First-principles data

Formula  Symmetry  Case  Theory  Remark  Result
reaction Mo(N(CH3)2)4(g) → Mo(s) + 4 HCN(g) + 4 H2(g) + 4 CH3(g)  -  -  r²SCAN+rVV10//rev-vdW-DF2  this method missed its lab check, putting depositions too far uphill  ΔE_rxn (electronic) 13.49 eV; ΔG_rxn (200 °C, each gas at 1 bar) 4.03 eV; ΔG_rxn (300 °C, each gas at 1 bar) 2.40 eV; ΔG_rxn (400 °C, each gas at 1 bar) 0.78 eV
gaseous CCl2I  -  name: dichloroiodomethyl radical  r²SCAN-D4//ωB97X-D3(BJ)  -  adiabatic ionization potential 7.80 eV
aqueous cleavage of the Si-O bond of SiF2-O in the ring SiF2O(SiH2O)3 (a cluster model of SiO2) by F⁻  -  associative attack at 1 molar etchant, with 3 more water molecules included explicitly  r²SCAN-D4/SMD//B3LYP-D4  this method missed its lab check  G_rel of the reactant complex (RC) at 25 °C, with the infinitely separated reactants set to zero 14.2 kJ mol⁻¹; ΔG of the first intermediate (adduct) vs. separated reactants at 25 °C -17.4 kJ mol⁻¹; ΔG(separated reactants → transition state 2) for forming the Si–O bond at 25 °C 1.6 kJ mol⁻¹; relative Gibbs energy of the adduct INT2 (25 °C, separated reactants as zero) -8.2 kJ mol⁻¹; ΔG(TS3, 3 H transfers) vs. separated reactants at 25 °C 20.1 kJ mol⁻¹; G_rel of the 3rd intermediate (adduct, T = 25 °C, zero at isolated reactants) 14.9 kJ mol⁻¹
gas-phase reaction [Y(OH)3]2 → 2 Y(OH)3  -  -  ωB97M-V//PBE0-D3(BJ)  not checked against measurements  dissociation enthalpy (T = 298 K) 263.2 kJ mol⁻¹; Gibbs free energy of reaction at 298 K and 1 bar 214 kJ mol⁻¹; Gibbs free energy of reaction at 500 K and 1 bar 179 kJ mol⁻¹; Gibbs free energy of reaction at 700 K and 1 bar 144 kJ mol⁻¹
the gas-phase reaction [Bi(OiPr)3]2 → 2 Bi(OiPr)3  -  -  a collision-limit estimate on PBE0-D3(BJ)  not checked against measurements  upper-bound log10 k(p→∞) at 200 °C, with k in s⁻¹ 10.9; upper-bound log10 k(p→∞) at 300 °C, with k in s⁻¹ 12.5
a-In–Ga–Zn–O with cation ratio In:Ga:Zn = 2:2:1  -  O atom (bonded to 2 In and 1 Ga at 1.84 to 2.20 Å), defect-free, melt-quenched sample 3  LAK on r²SCAN geometries  such values missed their lab check; a learned potential made the glass  ¹⁷O QCC (C_Q) 4.97 MHz
gaseous NbMe2  -  name: dimethylniobium  ωB97M-V//ωB97X-D3(BJ)  the doublet is spin-contaminated, so the true gap may differ much  doublet-state electronic energy with respect to the quartet state 0.32 eV
InSb  #216  (111) coherent twin boundary, rotation twin  PBEsol on r²SCAN geometries  not checked against measurements  fault energy per unit area 17.0 mJ/m²
BF3 at bare θ-TaN(0001) with Ta termination  -  molecular adsorption, coverage 1.12 nm⁻²  rev-vdW-DF2  the surface is metastable, as it has a lower form  d_min(B_ads-Ta_surf) 2.51 angstrom
underdense amorphous InGaZnO4 of density 5.53 g/cm³  -  Zn atom (neighbours O at 1.91, 1.99 and 1.99 Å; nearest metal Zn at 2.79 Å; 2.22 Å from the defect) at an O vacancy (charge +1; the missing O was bonded to 3 In and 1 Zn; nearest metals In at 1.9 Å, Zn at 2.2 Å, In at 2.5 Å, In at 2.8 Å and In at 2.9 Å)  r2SCAN  not checked against measurements; a learned potential made the glass; the isotropic part lacks core polarization; this form is never the stable one in HSE06  isotropic ⁶⁷Zn hyperfine coupling constant 172 MHz; ⁶⁷Zn hyperfine coupling Axx (smallest-magnitude principal value) 161 MHz; intermediate-magnitude ⁶⁷Zn A-tensor principal component 166 MHz; largest-magnitude principal value of the ⁶⁷Zn hyperfine tensor 189 MHz
gaseous SnH2(NMe3)  -  name: dihydrido(trimethylamine)tin  binary-encounter-Bethe (BEB) theory on Hartree-Fock orbitals with an ωB97M-V threshold  not checked against measurements  maximum total EI cross section 15.7 Å²; electron energy E_max at peak ionization cross section 65 eV
gaseous MoCl4(NMe2)  -  name: tetrachloro(dimethylamido)molybdenum  B2GP-PLYP-D3(BJ)//ωB97X-D3(BJ)  not checked against measurements; spin-contaminated  vertical IP 7.89 eV; adiabatic ionization potential 7.77 eV; vertical electron affinity 3.30 eV; EA (adiabatic) 3.57 eV; vertical photodetachment energy of the anion 3.84 eV
Ag_3 on TiN(111):O, with O in all sites of the next N layer  -  unreacted with the surface  PBEsol  the same calculation in r2SCAN+rVV10 missed its lab check; an idealized termination  energy of the heaped or upright form less the flat-lying form -0.45 eV
amorphous HfO2 with 6.7 OH per 100 Å² of surface  -  trimethylgallium adsorbed, 1.19 nm² surface unit cell, gas-phase pressure of 10 Pa  transition-state theory on r²SCAN+rVV10  not checked against measurements; one patch of a glass that a learned potential made  log10(θ) at adsorption-desorption equilibrium for the intact molecule, 250 °C, reactions ignored -3.5
amorphous In-Ga-Zn oxide (In:Ga:Zn = 3:1:2)  -  H atom (neighbours Zn at 1.92 Å (which has 5 O), In at 1.97 Å (4 O); nearest O at 2.37 and 2.57 Å) with the most spin in its sphere at interstitial H (charge 0; as H on metal; nearest metals Zn at 1.9 Å, In at 2.0 Å, Ga at 2.6 Å, In at 2.9 Å and Zn at 3.0 Å)  LAK on r²SCAN geometries  a learned potential made the glass; the structure isn't a minimum in HSE06; this form is never the stable one in HSE06  s-orbital spin population in the atom's PAW sphere 0.164 electrons
the fcc Rh(111) / fcc Ir(111) junction  -  listed from the bottom up, strained by up to 0.6%, close-packed rows parallel  PBEsol + Landauer transport  the same calculation in r2SCAN missed its lab check; an idealized interface  Sharvin-corrected specific resistance 0.0583 fΩ m²; 1 − T̄ for electrons incident from the lower Rh (T̄ = mean transmission probability) 15.9 %; ⟨R⟩ for electrons impinging from the top Ir lead 5.41 %; conductance per area from the Landauer formula 1.830 ×10¹⁵ S/m²
neutral I atom interacting with a neutral W atom in vacuum  -  ΔE = E_pair − ΣE_atom, lowest electronic state identified  scalar-relativistic PBE0  not checked against measurements  interaction potential at an internuclear distance of 0.4 Å 8442.6 eV; interaction potential at an internuclear distance of 0.45 Å 5839.8 eV; interaction potential at an internuclear distance of 0.5 Å 4175.4 eV; interaction potential at an internuclear distance of 0.6 Å 2292.8 eV; interaction potential at an internuclear distance of 0.7 Å 1315.1 eV; interaction potential at an internuclear distance of 0.8 Å 780.1 eV
the gas-phase dissociative ionization e⁻ + MoCl(OH) → MoCl + OH⁺ + 2 e⁻  -  -  CCSD(T)//ωB97X-D3(BJ)  not checked against measurements  thermochemical onset at 0 K 17.02 eV
Ge(100)-2×1 saturated with one OH and one H per dimer (OH groups aligned on one side of the row)  -  band of the bend of OH bonded to Ge and Hf (the lower in wavenumber of 2 such; one mode per cell) at the reacting site after the step O-H* + HfCl4 → O-HfCl3* + HCl, 1.3 nm² surface cell  rev-vdW-DF2  the product may have lower forms  harmonic wavenumber 554 cm⁻¹
a-In–Ga–Zn–O with cation ratio In:Ga:Zn = 2:1:2  -  O atom (bonded to 1 In, 1 Ga and 1 Zn; 2.89 Å from the defect) at an O vacancy (charge 0; the missing O was bonded to 1 In, 1 Ga and 2 Zn; nearest metals Zn at 1.6 Å, Ga at 1.8 Å, Zn at 1.8 Å, In at 2.9 Å and Zn at 3.4 Å)  LAK on r²SCAN geometries  such values missed their lab check; a learned potential made the glass  ¹⁷O QCC (C_Q) 4.53 MHz
monoclinic ZrO2  P21/c  vacancy of Zr, net spin 1 μB at charge -1 and 0 μB at charge -2, in a metastable form at charge -1  r²SCAN + one-dimensional multiphonon theory with HSE06 coupling  one charge is never the lowest (negative U); the host also self-traps holes; from an extrapolated curve; near or past the s-wave limit, so it only shows fast capture; such values missed their lab check badly, and real capture can be far faster  direct nonradiative multiphonon hole capture cross section at T = 300 K, initial charge state -2 8.3e-14 cm²
4-layer hexagonal (4H) form of BiScO3  -  stress σ = 0  LDA  not checked against measurements; the 4H hexagonal cell's phonons weren't tested  energy difference ΔE relative to the perovskite structure 378.7 meV per formula unit
a-InGaO (In:Ga = 2:1)  -  In atom (bonded to 6 O at 2.14 to 2.35 Å), defect-free, melt-quenched sample 2  r2SCAN  such values missed their lab check, which had only other elements; a learned potential made the glass  ¹¹⁵In quadrupolar coupling constant C_Q 241 MHz; η (EFG) 0.30
interstitial H at the Σ5 (310)[001] symmetric tilt grain boundary in fluorite NiSi2  -  one solute atom per 0.92 nm²  r2SCAN  not checked against measurements  E_seg at the most stable site, relative to a bulk NiSi2 interstitial site (negative = bound) -1.26 eV